Formula	Symmetry	System	Method	Result
monoclinic Zr4Sc	C2/m, no. 12	neutral Sc on the Zr site, Sc-rich limit, 30-atom supercell	PBEsol	E_form 0.02 eV
tetragonal Ga2CuPtY	P4/nmm, no. 129	Sc-on-Y substitution, 1 in every 6 substituted	r²SCAN	energy of substitution 0.78 eV